Calculated properties

We ran optB88-vdW on TiCoGe in P-62m (-1.2% uniaxial strain along [11-20]) and found that its density of states within about 0.2 eV of the Fermi energy is 0.851 states/eV per atom, its spin polarization near the Fermi level is 9.05 % and its maximum spin magnetic moment on a single atom is 0.211 Bohr magnetons.
We ran r2SCAN+SOC on RbCaAuS2 in Cmme, No. 67 and found that its hole effective mass (harmonic mean over directions) is 1.421 m₀.
When HfAl5 in Cmmm, No. 65 (under uniaxial strain of -1% in the [001] direction) is calculated with PBEsol, the density of states within about 0.2 eV of the Fermi energy is 0.517 states/eV per atom, the strain energy per atom is 0.543 meV atom⁻¹ and the uniaxial stress σ (positive in tension) is -1.293 GPa.
We ran PBEsol on Ca6Se3O2 in C2/m (-1% biaxial strain in the (001) plane) and found that its lowest Γ-point phonon frequency excluding acoustic modes (imaginary reported as negative) is 82.02 cm^-1.
We ran HISS+SOC on NbPt3S8 in P-3m1, No. 164 and found that its calculated bandgap is 0.0 eV.
When ZrSnSSe3 in Cm, No. 8 is calculated with evGW0@r2SCAN, the calculated lowest direct bandgap is 1.933 eV.
We ran SevenNet-l3i5 (machine-learned potential) on ZrAuAg4 in P6/mmm, No. 191 and found that its stiffness matrix element C44 is 10.58 GPa, its Hill-averaged Poisson ratio is 0.383, its vL (polycrystal) is 3.404 km s⁻¹, its polycrystalline shear wave velocity is 1.480 km s⁻¹ and its Debye temperature derived from elastic moduli is 186.2 K.
When Au4Te2SeS in Cm, No. 8 is calculated with HSE06 (remark: doubtful: it relaxed to a cell whose proportions differ from the given one's by over 8%), the formation energy from the elements is 0.1 eV/atom.